First-principles data

r²SCAN predicts that Cu3Ni (No. 225) (with the lattice vectors of Cu3Al) has an average DOS within approximately ±0.2 eV of the Fermi level of 0.425 states/eV per atom, a Fermi velocity averaged over the Fermi surface of 5.693 10⁵ m/s and a maximum atom-resolved spin moment of 0.000 μB.